| Formula | Symmetry | System | Theory | Remark | e²Qq/h (¹⁴N) [MHz] | Voronoi spin population of the atom [electrons] |
|---|---|---|---|---|---|---|
| wurtzite AlN | P63mc | Zn on Al's site next to a vacancy of N, charge -1, spin 1/2, about Cs symmetry, nucleus: N with 4 Al at 1.88 to 1.90 Å, 3.72 Å from the atom with the most spin, mean of 2 alike | r2SCAN on HSE06 geometries | - | -0.20 | 0.032 |
| wurtzite GaN | P63mc | Sn on Ga's site next to a vacancy of Ga, charge +1, spin 3/2, about Cs symmetry, nucleus: N with 3 Ga at 1.93 to 1.94 Å, with the most spin, mean of 2 alike | r2SCAN on HSE06 geometries | the ground state is unsure | 3.98 | 0.827 |